isolated slab with 8 metal-atom layers built from bulk ferroelectric Pca21 ZrO₂ in the (101) orientation, polar axis c, with 1 × (O²⁻ added on the positive face and O²⁻ taken off on the negative face) per 37 Å² cell by r2SCAN+rVV10 (remark: not checked against measurements) => mean d(M–O_2c) at the P⁺ surface 2.01 Å, mean Bader charge q_B of μ_2-O at the surface on the positive side of the polarization -1.27 e, mean d(M–O_3c) at the P⁺ surface 2.15 Å, mean Bader charge q_B of μ_3-O at the surface on the positive side of the polarization -1.33 e
isolated slab with 2 metal-atom layers built from bulk ferroelectric Pca21 Hf₀.₅Zr₀.₅O₂ in the (001) orientation, polar axis c, Hf and Zr in alternate planes, 1×2 cell, with 1 × (O²⁻ added on the positive face and O²⁻ taken off on the negative face) per 53 Å² cell, faces named by its polarization as cut by r2SCAN+rVV10 (remark: not checked against measurements; the film left that phase as it relaxed, and what it became depends on the search) => average bond length of 2-fold coordinated O at the negative polar surface 1.96 Å, average net Bader charge of O with 2 cation neighbors at the P− surface -1.21 e, average bond length of 4-fold coordinated O at the negative polar surface 2.21 Å, average net Bader charge of O with 4 cation neighbors at the P− surface -1.37 e
isolated slab with 3 metal-atom layers built from bulk ferroelectric Pca21 HfO₂ in the (101) orientation, uncapped clean surfaces, c-axis polar, sides named for the polarization inherited from the bulk on cutting by r2SCAN+rVV10 (remark: not checked against measurements; the film left that phase as it relaxed, and what it became depends on the search) => average bond length of 2-fold coordinated O at the negative polar surface 1.99 Å, average net Bader charge of O with 2 cation neighbors at the P− surface -1.24 e, average bond length of 3-fold coordinated O at the negative polar surface 2.13 Å, average net Bader charge of O with 3 cation neighbors at the P− surface -1.32 e